Simulation summary

gallium nitride (GaN), Ge incorporated on the Ga sublattice complexed with a Ga vacancy, charge +1, spin 3/2, about C1 symmetry, nucleus: Ga with 4 N at 1.92 to 1.97 Å, 4.77 Å from the atom with the most spin | HSE (remark: the ground state is unsure; the isotropic part lacks core polarization) | Fermi contact term for ⁶⁹Ga -34.4 MHz | anisotropic part (A∥ − a_iso)/2 of the ⁶⁹Ga hyperfine interaction 0.27 MHz